Simulation summary

We ran optB88-vdW on Al2RuPd (space group Fm-3m) (on the lattice of Hf2RuPd) (remark: without LO-TO splitting) and found that its highest Γ-point phonon frequency is 190 cm⁻¹. We ran PET-MAD-S 1.6 (machine-learned potential) on RbKSb2F8 (space group C2) (remark: without LO-TO splitting) and found that its highest Γ-point phonon frequency is 552 cm⁻¹. When MgHfIrAl (space group F-43m, No. 216) is calculated with r2SCAN (remark: without LO-TO splitting), the highest Γ-point phonon frequency is 341 cm⁻¹. We ran PBEsol on YKSe2 (space group P-3m1, No. 164) (remark: without LO-TO splitting) and found that its highest Γ-point phonon frequency is 219 cm⁻¹. When NiCu2 (space group I4/mmm) is calculated with PBEsol (remark: without LO-TO splitting), the highest Γ-point phonon frequency is 261 cm⁻¹. We ran r2SCAN on Cs5AuCl4 (space group I4/mmm) (remark: without LO-TO splitting) and found that its highest Γ-point phonon frequency is 135 cm⁻¹. When RaAuSeF (space group P4/nmm) (-1% biaxial strain in the (110) plane) is calculated with PET-MAD-S 1.6 (machine-learned potential) (remark: without LO-TO splitting), the highest Γ-point phonon frequency is 234 cm⁻¹. When TiNiSi4 (space group R-3m, No. 166) is calculated with PET-OMat-S (machine-learned potential) (remark: without LO-TO splitting), the highest Γ-point phonon frequency is 392 cm⁻¹.